Calculated properties

Crystal; Space group; Case; Functional; ΔV/V_0 at 15% tensile strain [%]; ΔV/V_0 at 16.2% tensile strain [%]; ΔV/V_0 at 17.5% tensile strain [%]
GaN; P6_3mc; ordered alloy formed by replacing 1 out of every 2 Ga atoms with In, wurtzite, charge-neutral GaInN2 supercell, space group P3m1, In occupying entire (0001) planes, uniaxial tension along [0001], other stress components relaxed; r²SCAN; 10.5; 11.8; 13.2